Simulation summary

Task: estimate the HSE result for the Hf vacancy in monoclinic HfO2 [P21/c] (net spin 0 μB at charge 0 and 1 μB at charge -1) (remark: a lower electronic state was found; the carrier changes its orbital on the way; one vibration describes it poorly; such barriers missed their lab check, and real ones can be far lower).
Answer: Marcus barrier height for electron trapping at the defect with charge 0 0.03 eV